Computed values

## Si0.5Ge0.5(100)-(2×1), with one Cl on each dimer atom, etch step Cl(g) → Cl (on its neighbour Si), with none of the surface's bonds parted (the first reaction of Cl• near the Si-Si back bond of (*Ge)(*GeCl)(*Si)SiCl), 1.22 nm² cell
HSE06-D3(BJ)//r²SCAN+rVV10 with a CCSD(T) cluster correction results
remark: not checked against measurements; one random arrangement of the alloy; without the halogen atom's spin-orbit coupling
binding energy of the reactant on the surface before reaction (negative if bound): -0.19 eV

## reaction Ni(iPr-amd)2* → Ni(CH3CH(CH3)NC(CH3)NC(CH3)CH3)(iPr-amd)* + H* on Al/Ni-terminated NiAl(110) precovered with 7.3 CH3 per nm², 1.64 nm² cell, iPr-amd: N,N'-diisopropylacetamidinate
rev-vdW-DF2 results
remark: this method missed its lab check on clean surfaces' barriers; it binds differently on the clean surface
transition-state destabilization relative to the clean surface, both energies referenced to the gas (positive = less stable): 1.15 eV

## H2 adsorbed on Rh(211) with a precoverage of 2.8 CH2CHCH2 nm⁻², 1.07 nm² cell
RPBE//rev-vdW-DF2 results
remark: the same calculation in rev-vdW-DF2 missed its lab check on clean surfaces; an adsorbed state may be short-lived; it may split as it lands
adsorption energy, with more negative values meaning stronger binding: -0.04 eV
change in adsorption energy relative to the clean surface (positive = weaker binding): 0.34 eV

## a-In–Ga–Zn–O with cation ratio In:Ga:Zn = 2:3:1, O atom (bonded to 1 In, 2 Ga and 1 Zn; 2.84 Å from the defect) at interstitial H (charge +1; as a hydroxyl; nearest metals Zn at 2.3 Å, Zn at 2.4 Å, Ga at 2.4 Å, Ga at 2.5 Å and In at 3.0 Å)
r²SCAN results
remark: such values missed their lab check; a learned potential made the glass
¹⁷O quadrupole coupling C_Q (eQV_zz/h): -2.56 MHz
quadrupolar asymmetry parameter ηQ: 0.20

## short-circuited RuAl(110)/Hf0.5Zr0.5O2(001)/RuAl(110) capacitor with a ferroelectric Pca2_1 film, 8 cation planes thick, ordered alloy, CsCl-type RuAl strained to fit the film, abrupt single-domain model, polarization counted from cubic fluorite, with 1/2 O added for each outermost cation at its top interface
r²SCAN+rVV10 results
remark: not checked against measurements; such voltages were far off in lab checks, mostly with the wrong sign
internal bias voltage at zero displacement field (top minus bottom electron barrier height): 0.00 V

## Nb_6/β-Si3N4(10-10), NH2 density 4.5 nm⁻², NH density 4.5 nm⁻², lowest form found, unreacted with the surface
rev-vdW-DF2 results
remark: the same calculation in r2SCAN+rVV10 missed its lab check; rests on an intact structure that is metastable against reacting with the surface
Eb = [n E_adatom/slab − E_cluster/slab − (n − 1) E_slab]/n: 3.22 eV
energy cost of splitting off one atom as an isolated adatom: 4.26 eV
energy per atom relative to the bulk metal: 2.30 eV
energy to split into supported clusters of 4 and 2 atoms: 4.90 eV
energy to split into supported clusters of 3 and 3 atoms: 4.56 eV

## zirconium silicate (space group I41/amd), Re_Si, with the pure elements as reservoirs
HSE06 results
remark: an unsure finite-size correction; a hybrid suits this metal reservoir poorly; not checked against measurements
formation energy (charge -5, Fermi level at VBM): 35.65 eV

## a-In–Ga–Zn–O with cation ratio In:Ga:Zn = 5:1:3, O atom (bonded to 2 In and 2 Zn; 2.82 Å from the defect) at an O vacancy holding one H (charge -1; as H on metal; the missing O was bonded to 2 In and 2 Zn; nearest metals Zn at 1.7 Å, Zn at 2.0 Å, In at 2.3 Å, In at 2.4 Å and Ga at 3.5 Å)
HSE06 on r²SCAN geometries results
remark: such values missed their lab check; a learned potential made the glass; it may ionize in a larger cell; metals trap two of the electrons, and in HSE06 such forms are almost never as stable as charge +1
¹⁷O quadrupole coupling C_Q (eQV_zz/h): 2.99 MHz

## sixfold-coordinated site on the α-AlF3 (01-12) surface, reaction Al* + F* + HCl(g) → AlCl* + HF(g) at a top Al atom (originally bonded to 6 F), 1.92 nm² cell
rev-vdW-DF2//r²SCAN+rVV10 results
remark: not checked against measurements
ΔE of ligand uptake: 0.35 eV

## neutral complex [CrO2(C6H7O7)(OH)] in water, tetrahedral, singlet, ligand bound by 1 alcohol O, protonated at carboxyl O ×3; ligand, in any protonation state: citrate
ωB97M-V/SMD//B3LYP-D4 with no outer waters results
HOMO energy level (E_HOMO): -10.552 eV
LUMO energy (may be a diffuse state): -1.639 eV
solvation free energy (continuum model): -122.2 kJ/mol
dipole magnitude: 6.53 D

## Ta(110) with 3.3 F/nm² on the terrace, etch step *TaF3 + *F → TaF4(g) (the Ta is an adatom, and takes F from the terrace), 1.23 nm² cell
r²SCAN+rVV10 results
remark: not checked against measurements; a lower path may exist
activation energy from the initial state: 0.83 eV
reverse activation barrier relative to the adsorbed products: 0.60 eV

## gas-phase ligand-exchange reaction SnCl2 + In(CH3)3 → Sn(CH3)Cl + In(CH3)2Cl
collision-limit rate theory on ωB97M-V//ωB97X-D3(BJ) results
remark: not checked against measurements; no saddle was found, and the real rate may be far lower
upper limit to log10 of the reaction efficiency k/k_coll at 100 °C (high-pressure limit): -0.1
upper limit to log10 of the reaction efficiency k/k_coll at 200 °C (high-pressure limit): -0.1
upper limit to log10 of the reaction efficiency k/k_coll at 300 °C (high-pressure limit): -0.1
upper limit to log10 of the reaction efficiency k/k_coll at 400 °C (high-pressure limit): -0.1

## CH3CH(CH3)NCHCH3(ads) on Ni2Al3(10-11) with Al termination
rev-vdW-DF2 results
remark: this method missed its lab check
adsorption energy, with more negative values meaning stronger binding: -2.25 eV
E_f [CH4(g)/NH3(g)/H2(g) reference]: 2.28 eV

## a-In–Ga–Zn–O with cation ratio In:Ga:Zn = 2:1:1, In atom (bonded to 6 O; 3.38 Å from the defect) at an O vacancy (charge +2; the missing O was bonded to 2 In and 1 Ga; nearest metals In at 2.0 Å, In at 2.3 Å, Ga at 2.5 Å, In at 3.1 Å and In at 3.4 Å)
r²SCAN results
remark: not checked against measurements; a learned potential made the glass; includes a lasting rearrangement of the glass; without the cell's charged background, about 0.2 eV higher per unit of positive charge; with the core hole its sign may differ
In 1s binding energy shift without final-state effects, relative to the In average in the defect-free film: 0.14 eV
initial-state indium 1s core-electron binding energy minus that of the same atom without the defect: -0.11 eV

## SiCl4* → SiCl3* + Cl* on Co/Si-terminated CoSi(100) with 2.6 acac per nm², 1.56 nm² cell, acac: acetylacetonate
r²SCAN+rVV10//rev-vdW-DF2 results
remark: the same calculation in rev-vdW-DF2 missed its lab check on clean surfaces' barriers; the slab's lower magnetic state isn't used; it binds differently on the clean surface; the clean surface's cell may differ in width
transition-state destabilization relative to the clean surface, both energies referenced to the gas (positive = less stable): 1.40 eV

## a-InGaZnO4 (cooling rate 270 K/ps), Ga atom (neighbours O at 1.91, 1.93, 2.05, 2.10 and 2.12 Å; H at 1.76 Å; nearest metal Ga at 2.99 Å; 1.76 Å from the defect) at an O vacancy with one H 3.6 Å away (charge -1; as H on metal; the missing O was bonded to 2 In and 1 Ga; the metals nearest to the vacant site are Zn at 1.5 Å, In at 1.9 Å, Zn at 2.1 Å, Zn at 2.6 Å and Ga at 3.0 Å)
r²SCAN results
remark: such values missed their lab check; a learned potential made the glass; metals trap two of the electrons, and in HSE06 such forms are almost never as stable as charge +1; includes a lasting rearrangement of the glass
gallium-71 quadrupolar coupling C_Q: 17.1 MHz
quadrupolar asymmetry parameter ηQ: 0.53

## wurtzite AlN with hafnium substituted on 6.25% of cation sites and a compensating cation-vacancy concentration of 2.08% of cation sites, (0001) film at -2% biaxial strain, one quasi-random Al44Hf3N48 cell, uniform polarization reversal through the layered hexagonal structure
HSE06 on r²SCAN+rVV10 geometries results
calculated bandgap (at the transition state): 3.94 eV

## Int-1 of uncatalysed aqueous hydrolysis of Si–Ge in the SiGe model cluster Si(OH)2F–GeH3, 3 further explicit waters, in pure water, associative path; at this point: adduct
ωB97M-V/SMD//B3LYP-D4 results
Si–Ge(leaving group) Wiberg bond index: 0.85
intrinsic atomic orbital partial charge on the central silicon atom: 1.60 e
IAO partial charge of the leaving germanium atom: 0.10 e

## alpha-quartz silica (space group P3221), nearest-neighbor Ga_Si–Ge_Si pair, charge 0, spin 1/2, about C1 symmetry, nucleus: Si with 4 O at 1.60 to 1.62 Å, 3.97 Å from the atom with the most spin
r²SCAN on HSE06 geometries results
remark: HSE06, which gave the structure, may spread the hole too far; the isotropic part lacks core polarization
²⁹Si isotropic hyperfine coupling constant: 6.51 MHz
b(²⁹Si) (A∥ = a + 2b): -0.47 MHz

## elementary step Al(CH3)2Cl2* → Al(CH3)Cl2* + CH3* on RuAl(110) with mixed Al/Ru termination
r²SCAN+rVV10//rev-vdW-DF2 results
remark: the same calculation in rev-vdW-DF2 missed its lab check; a bond is so stretched that an adsorbate may be little more than its pieces; the slab's lower magnetic state isn't used; further bonds break past the saddle
forward barrier Ea,fwd, referenced to the adsorbed reactant: 0.03 eV

## amorphous Ga-Zn oxide (Ga:Zn = 2:1), Zn atom (bonded to 4 O; 2.96 Å from the defect) at interstitial H (charge -1; as H on metal; nearest metals Ga at 1.6 Å, Ga at 2.7 Å, Zn at 2.8 Å, Zn at 3.0 Å and Ga at 3.0 Å)
r²SCAN results
remark: not checked against measurements; a learned potential made the glass; usually not the lowest form at this charge; includes a lasting rearrangement of the glass; without the cell's charged background, about 0.2 eV higher per unit of positive charge; with the core hole its sign may differ
Zn 1s binding energy shift without final-state effects, relative to the Zn average in the defect-free film: -0.14 eV
initial-state zinc 1s core-electron binding energy minus that of the same atom without the defect: -0.17 eV

## B at the Σ3 symmetric tilt GB (coherent twin, plane (112), axis [1-10]) in bcc W, interstitial, 8.13 solute atoms per nm²
r²SCAN + Landauer transport results
remark: this method missed its lab check on pure metals' clean boundaries; may not be converged
impurity-induced excess boundary resistance (resistance × area): 0.306 fΩ m²
Sharvin-corrected specific resistance: 1.30 fΩ m²
average electron reflection coefficient: 52.2 %
G/A (Landauer): 0.4008 ×10¹⁵ S/m²

## NO on hydroxylated monoclinic HfO2(001) with 7.6 bridging OH per nm², coverage 0.95 per nm², intact
r²SCAN+rVV10 results
Q_Bader(adsorbate), net: -0.06 e
ΔE_vac on adsorption: -0.11 eV
absolute Hirshfeld spin moment of the adsorbate: 0.91 Bohr magnetons

## a-InZnO (In:Zn = 1:5), O atom (bonded to 4 Zn; 2.95 Å from the defect) at an O vacancy holding one H (charge +1; as H on metal; the missing O was bonded to 4 Zn; nearest metals Zn at 1.9 Å, Zn at 2.0 Å, Zn at 2.1 Å, Zn at 2.1 Å and Zn at 3.5 Å)
HSE06 on r²SCAN geometries results
remark: such values missed their lab check; a learned potential made the glass
¹⁷O quadrupole coupling C_Q (eQV_zz/h): 2.32 MHz

## otherwise H-covered InN(0001), reaction Ga(C2H5)3(g) + NH2* → NH(Ga(C2H5)2)* + C2H6(g) (exchange with a surface group; the two bonds swap partners) at a surface In atom, H on three top atoms in four, a neighbouring In bears H, 1.30 nm² cell
rev-vdW-DF2//r²SCAN+rVV10 results
remark: not checked against measurements; the surface rearranged as it relaxed
reaction energy after desorption of the gaseous product, relative to the separated reactants: -0.86 eV
reaction energy ΔE, separated reactants → adsorbed products (before desorption): -1.24 eV
E_des of the gaseous product: 0.38 eV

## intermediate in the aqueous cleavage of the Si-O bond of Si(CH2OH)(OH)2-OSiH3 (a cluster model of a low-k film or a silane's monolayer) by HF2⁻, 3 further explicit waters, etchant at 1 mol/L, associative path; at this point: adduct
B3LYP-D4/C-PCM results
Si–O(leaving group) distance: 1.757 Å
length of the new Si-F bond: 1.757 Å
new bond–leaving group bond angle: 180 °

## polar orthorhombic (Pca2_1) HfO2, Al on 3.12% of cation sites, Sc on 3.12% of cation sites, compensating O vacancies on 1.56% of O sites, stress-free, one quasi-random Hf30AlScO63 cell
r²SCAN results
direction-averaged clamped-strain static permittivity: 21.4
static k value along the long a-axis at fixed strain: 18.8
static dielectric constant along b at fixed strain: 23.2
ε33^S (static, polar axis c): 22.0

## N dangling bond back-bonded to two Si with H added, near the interface of Si3N4 with the polar faces of GaN, 2.7 Å into the amorphous Si3N4 from interface 1, the Ga face, (0001), of GaN against Si3N4
r²SCAN results
remark: one site in one model; this method missed its lab check
bond length N-H (q = 0): 1.024 Å
harmonic wavenumber of the N-H stretching vibration for charge state 0: 3275 cm-1
anharmonic N-H stretch vibration wavenumber, q = 0: 3048 cm-1
harmonic ω(N-D) at charge state 0: 2393 cm-1
anharmonic N–D stretching-mode wavenumber (q = 0): 2272 cm-1

## zinc-blende gallium arsenide, nearest-neighbor Be_Ga–Ga_As pair, charge +1, atom: As with 1 Be at 2.22 Å and 3 Ga at 2.47 to 2.52 Å, 2.2 Å from the defect
HSE06 ΔSCF on r²SCAN geometries results
remark: such values missed their lab check; the ground state's spin is unsure; one k-point can split like atoms by about 0.3 eV
As 3d binding energy shift with respect to the pristine bulk: 0.13 eV

## Zn(OH)(H2O)2-SeH + H2O2 reaction in water (Zn–Se bond oxidation, cluster model of ZnSe), 3 further explicit waters, etchant at 1 mol/L, an alternative to the lowest path found, multistep oxidation
LC-ωPBE-D3(BJ)/SMD//B3LYP-D4 results
remark: this method missed its lab check; rough, as a constrained structure stands in for a saddle; the metal has fewer neighbors than in many solids, so may react far more easily than its film; the metal may hold too few waters; ωB97M-V's barriers on metals are below measured ones
overall free-energy barrier ΔG‡ (25 °C, largest climb from the reactants or any earlier minimum): 139.9 kJ/mol

## Ti2N (space group P42/mnm), interstitial Br, under 1 bar each of HBr and H2, if no compound forms
r²SCAN results
remark: not checked against measurements
common logarithm of the equilibrium Br-to-host atom ratio in solid solution at 100 °C: -65.3
common logarithm of the equilibrium Br-to-host atom ratio in solid solution at 400 °C: -38.5
common logarithm of the equilibrium Br-to-host atom ratio in solid solution at 800 °C: -26.0

## initially bare anatase TiO2(001), after adsorbing 10.9 HBr per nm², reaction HBr(g) → HBr(surface, split or whole), 1.28 nm² cell
rev-vdW-DF2//r²SCAN+rVV10 results
remark: not checked against measurements; a lower structure may exist; a rebuilt layer, which a real surface needn't reach; the starting surface has a lower form
mean energy of reaction for building up this coverage from zero: -0.82 eV
mean ΔE_rxn from 7.0 nm⁻² up to this coverage: -0.32 eV